Computed values

Task: estimate the ωB97M-V/SMD//B3LYP-D4 result for the aqueous cleavage of the Si-As bond of SiH2(OH)-AsH2 (a cluster model of arsenic-doped silicon) by F⁻ with NH4⁺ (3 further explicit waters, etchant at 1 mol/L, its parts already together, associative path) (remark: this method missed its lab check).
Answer: free energy of the pre-reaction complex with respect to the isolated reactants at 25 °C 20.7 kJ/mol, ΔG‡(TS1) vs. separated reactants (Si–F formation, 25 °C) 37.7 kJ/mol, Gibbs free energy of the first intermediate (adduct) relative to the separated reactants at 25 °C 28.4 kJ/mol, Gibbs energy of the Si–As cleavage transition state (TS2) at 25 °C measured from the reactants at infinite separation 34.5 kJ/mol, ΔG of the second intermediate vs. separated reactants (bond broken, new group bound to the center, 25 °C) 20.4 kJ/mol and ΔG(TS3, H transfer) vs. separated reactants at 25 °C 25.2 kJ/mol

Q: What does DD-PBE0 on HSE06 geometries give for the complex formed by a Zr dopant on an Al site and an interstitial H atom (Zr_Al–H_i) in α-aluminum(III) oxide (charge -1, spin 1/2, about C1 symmetry, nucleus: Al with 6 O at 1.83 to 1.98 Å, 3.66 Å from the atom with the most spin) (remark: the isotropic part lacks core polarization)?
A: The ²⁷Al Fermi contact coupling A_iso is 9.17 MHz and the ²⁷Al dipolar hyperfine coupling b (A_∥ = a_iso + 2b) is 0.61 MHz.